one-shot HSE06 on r2SCAN+rVV10 orbitals and geometries run on freestanding (112)-oriented tetragonal Hf0.5Zr0.5O2 (P42/nmc) thin film with a thickness of 8 cation layers, (hkl) in the 3.6 × 3.6 × 5.2 Å cell setting, Hf/Zr ordered in alternate planes, in-plane ε_xx = ε_yy = +3%, no adsorbates (remark: not checked against measurements) finished: relative energy of the identically strained bulk counterpart (unstrained monoclinic P21/c bulk taken as zero) = 168.6 meV per cation
one-shot HSE06 on r2SCAN+rVV10 orbitals and geometries run on a free-standing (100) film of 6 cation layers cut from antipolar orthorhombic (Pbca) HfO2, indexed on a 10.0 × 5.2 × 5.0 Å cell, at +3% biaxial strain, bare (remark: not checked against measurements) finished: relative energy of the identically strained bulk counterpart (unstrained monoclinic P21/c bulk taken as zero) = 138.2 meV per cation